Computed values

When the (001) surface of NiBaAs (Pnma) is calculated with RPBE, the RPBE ΔE$_{ads}$(*H) is 0.00 eV.